Task: estimate the DSH result for AlN in R3m (+1.6% uniaxial strain along [0001], other dimensions held).
Answer: theoretical VBM–CBM gap 6.26 eV
In the lab, unstrained AlN (wurtzite, P63mc) shows a band gap of 6.2 eV (300 K, direct).